{"formula": "HfTaC2", "sg": "R-3m", "case": "neutral Hf vacancy, 28-atom cell", "xc": "rev-vdW-DF2", "electronic density of states near the Fermi level (within about 0.4 eV) [states/eV per atom]": 0.209}